First-principles data

r2SCAN+rVV10 predicts that HfCl4 adsorbed on a full inhibitor layer of acetic acid (bound by AcOH + OH* → C2H3O2* + H2O; 3.4 per nm²), less one molecule per cell, on amorphous SiO2 with 4.1 OH per 100 Å² of surface (A = 1.45 nm² per cell) (remark: one patch of a glass that a learned potential made; the slab has a lower form) has a shortest distance from the molecule's Hf to an inhibitor's O of 2.29 Å, a height of the precursor's Hf above the undisturbed layer's top heavy atom of -0.5 Å and a net Bader charge of the adsorbed molecule of -0.04 e. r2SCAN+rVV10 gives trichloro(cyclopentadienyl)hafnium adsorbed on a full inhibitor layer of acetylacetone (enol) (bound by Hacac + NH2* → C5H7O2* + NH3; 3.4 per nm²) on amorphous Si3N4 film surface with NH2 and NH site densities of 4.3 and 4.3 nm⁻², respectively (A = 1.16 nm² per cell) (remark: one patch of a glass that a learned potential made; the slab has a lower form) a shortest distance from the molecule's Hf to an inhibitor's O of 2.16 Å, a height of the precursor's Hf above the undisturbed layer's top heavy atom of 1.6 Å and a net Bader charge of the adsorbed molecule of -0.08 e.